formula & case & theory & remark & result \\
\hline
amorphous HfO2 surface at a coverage of 6.7 F atoms per nm² & surface Hf atom (bonded to 5 O and F, and to N of the adsorbate; 3.4 Å below the adsorbate-free surface's top heavy atom) beside intact adsorbed SiMe2(NMe2)2, areal coverage of 0.84 per square nanometer & r2SCAN ΔSCF on r2SCAN+rVV10 geometries & its lab check passed, but had no case like this; one small patch, and a learned potential made the glass; the surface is metastable, as it has a lower form; less sure for a transition metal in a compound & Hf 4f7/2 binding energy shift relative to the substrate peak 0.45 eV; Hf 4f7/2 XPS shift due to initial-state effects, measured from the substrate's own peak 0.43 eV; core-hole screening contribution to the Hf 4f7/2 BE shift relative to the substrate signal 0.02 eV \\
indium gallium oxide (amorphous, 1 In per 2 Ga) & O atom (bonded to 1 In and 2 Ga; 2.75 Å from the defect) at an O vacancy holding two H (charge +2; as one H on metal and a hydroxyl; the missing O was bonded to 2 Ga; nearest metals Ga at 1.8 Å, Ga at 2.0 Å, Ga at 2.7 Å, In at 3.3 Å and In at 3.5 Å) & LAK on r2SCAN geometries & such values missed their lab check; a learned potential made the glass & oxygen-17 quadrupolar coupling C_Q 4.98 MHz \\